Computed values

crystal  symmetry  method  shortest center-to-vertex distance in the S coordination polyhedron [Å]  largest S–ligand distance in the first coordination shell [Å]
W2SnS3Se3  Cm  r2SCAN+D3(BJ)  2.455  2.663
Mo3 S3 Se2 Te1  Cm  r2SCAN+D3(BJ)  2.391  2.417
Al1 Ga1 S3  Cc  r2SCAN meta-GGA  2.185  2.331
MgV2S6  C2/m  r2SCAN meta-GGA  2.066  2.739